DFT results

DFT (PBEsol) predicts that Cd5S4Te [R-3m] has a formation energy of -0.46 eV/atom.
DFT-LDA predicts that WMoTe4 [P-6m2] has a Voigt–Reuss–Hill shear modulus of 38.99 GPa, an E_VRH of 91.36 GPa, an elastic modulus C11 of 147.3 GPa, an elastic modulus C12 of 30.59 GPa and an elastic modulus C13 of 14.52 GPa.
DFT (PBE) predicts that K2AuInCl6 [Fm-3m] has an atomic volume of 29.5 Å³/atom.
DFT (PBE) gives wurtzite GaN [P63mc] (+1.5% biaxial strain in the (0001) plane) a relative change in the (0001) interplanar spacing of -0.655 %.
DFT (PBE) gives rhombohedral AlLaO3 [R-3c] a directionally averaged hole effective mass (harmonic mean) of 1.669 m_e.
r2SCAN+D3(BJ)+SOC predicts that Al4TeSeS2 [P3m1] has an average electron effective mass of 0.72 m_e.
DFT (PBE) gives Sn3Si5C4 [P3m1] an atomic volume of 16.7 Å³/atom.
In the lab, unstrained NbC (Fm-3m) shows a zone-centre TO phonon of 17 THz (zone-centre optical mode, TO and LO not distinguished). DFT (PBEsol) gives niobium carbide (NbC) [P-6m2] (on the lattice of WC) (remark: without LO-TO splitting) a maximum zone-center phonon frequency (no LO-TO splitting) of 629 1/cm.
r2SCAN meta-GGA gives WTeO6 [P4/mmm] (at 10 GPa) a relative change in volume ΔV/V0 of -3.865 %.
PET-OMat-S (machine-learned potential) predicts that Li3Au [Fm-3m] has a softest optical mode frequency at q = 0 (negative if unstable) of 159.0 1/cm.
DFT (PBE) predicts that Zr2VCN2 [P-3m1] (remark: doubtful) has a formation energy of -1.17 eV/atom.
optB88-vdW gives MnZnO2 [Pmc21] an atomic volume of 12.9 Å³/atom.